{"compound": "indium phosphide", "space_group": "F-43m", "system": "ordered substitutional alloy with S occupying 1/8 of the P sites, electrically neutral F-43m cell of In₈P₇S, tensile test along [111], fully relaxed apart from the imposed strain", "method": "DFT-r2SCAN", "d_min(In–S) at peak stress (neighbor pairs of the unstrained lattice) [Å]": 2.61, "maximum In–S bond length at peak stress (bonds as defined in the unstrained crystal) [Å]": 3.31, "d_min(In–P) at peak stress (neighbor pairs of the unstrained lattice) [Å]": 2.54, "maximum In–P bond length at peak stress (bonds as defined in the unstrained crystal) [Å]": 2.85}